{"formula": "(110) MgF2", "case": "ligand transfer F* + Al(CH3)3 → CH3* + AlF(CH3)2, which hands CH3 to a top Mg atom (originally bonded to 5 F; already with 1 CH3 in place of as many F), simulation cell with a 1.58 nm² cross-section parallel to the surface", "xc": "HSE06-D3(BJ)//r2SCAN+rVV10", "remark": "r2SCAN+rVV10 missed its lab check on barriers; no saddle was found; the barrier may be largely the molecule's release from another site; the product has a lower form", "activation energy from the adsorbed state [eV]": 3.42}
{"formula": "amorphous SiO2 with 4.1 OH per nm²", "case": "band of the symmetric N-C stretch of CH3 bonded to N (one mode per cell) at the reacting site after the step O-H* + SiMe3(NMe2) → O-SiMe2(NMe2)* + CH4, 1.5 nm² cell", "xc": "rev-vdW-DF2", "remark": "not checked against measurements; one small patch, and a learned potential made the glass; the product may have lower forms", "IR band intensity per simulation cell (electric field along the surface normal) [km/mol]": 1.4}
{"formula": "gaseous AlH2(OtBu)", "case": "name: (tert-butoxo)dihydridoaluminium", "xc": "binary-encounter-Bethe (BEB) theory on G0W0 levels//ωB97X-D3(BJ)", "remark": "this method missed its lab check", "maximum total ionisation cross section by electron impact [Å²]": 16.9}
{"formula": "the gas-phase ligand exchange Ru(CH3)2Cl2 + Al(CH3)3 → Ru(CH3)3Cl + Al(CH3)2Cl", "xc": "CCSD(T)//ωB97X-D3(BJ)", "remark": "not checked against measurements", "molar reaction enthalpy Δ_rH at T = 298 K [kJ mol⁻¹]": -75.2}